Simulation summary

- Cl1 I1 O6 Y2 (P2_12_12): DFT (r2SCAN) calculated smallest valence-to-conduction band separation at the same k-point 3.30 eV
- cesium barium iodide (Cs4BaI6) (P4/mmm): hybrid DFT (HSE06) calculated smallest valence-to-conduction band separation at the same k-point 4.16 eV
- LiH (Fm-3m): hybrid DFT (HSE06) calculated smallest valence-to-conduction band separation at the same k-point 3.99 eV
- Ca1 Ge1 O5 Si1 (C2/c): hybrid DFT (HSE06) calculated smallest valence-to-conduction band separation at the same k-point 5.87 eV, ρ 4.23 g/cm^3, energy relative to competing phases 9 meV/atom